When TlCu4F7 (space group Immm) is calculated with r2SCAN+U, the minimum Cu–F interatomic distance is 1.91 Å and the minimum Tl–F interatomic distance is 2.91 Å.

We ran r2SCAN meta-GGA on CrMnGaC (space group P-6m2) and found that its V/N is 11.7 Å^3/atom.

We ran r2SCAN+rVV10 shifted to the HSE06 gap on K2GeAs2 (space group Ibam) and found that its n_∞ is 2.55, its electronic part of the relative permittivity (ε_el) is 6.52, its real part of the complex refractive index at 589 nm is 2.99, its double refraction at long wavelengths is 0.439, its birefringence at 589 nm is 0.471 and its lowest photon energy with direct absorption coefficient α_dir ≥ 1 μm⁻¹ is 1.88 eV.

When La2Ru3Ga5 (space group Ibam) is calculated with r2SCAN meta-GGA, the V/N is 18.9 Å^3/atom.